First-principles data

Compound  System  Theory  Remark  Segregation energy from its most stable form, off the lattice sites beside an empty Si site, in bulk NiSi2 (negative if bound) [eV]
C substituting for Si at the metastable form of the coincidence interface of Si-terminated NiSi2(111) with N-terminated TiN(111)  solute substitution for Si at a distance of 1.7 Å from the interface plane, one solute per 0.88 nm², 7:12 surface-cell coincidence, 10.9° rotation, strain on TiN -2.8% and -2.8%  r²SCAN  not checked against measurements; an idealized interface, with no sites tried inside the TiN; the clean interface may be only metastable; the solute relaxes over 1 Å off that site  -1.41